Simulation summary

| crystal | method | remark | base-10 logarithm of the desorption rate constant in s⁻¹ at 200 °C | base-10 logarithm of the desorption rate constant in s⁻¹ at 300 °C | base-10 logarithm of the desorption rate constant in s⁻¹ at 400 °C |
|---|---|---|---|---|---|
| SiCl2 adsorbed on Si-terminated C54-TiSi2(111) | detailed balance with unit sticking on optB88-vdW//rev-vdW-DF2 | the same calculation in rev-vdW-DF2 missed its lab check on binding energies | -2.7 | 0.6 | 2.9 |
| CH2CHOH adsorbed on the Mo(110) surface | detailed balance with unit sticking on optB88-vdW//rev-vdW-DF2 | the same calculation in rev-vdW-DF2 missed its lab check on binding energies | -0.8 | 2.4 | 4.7 |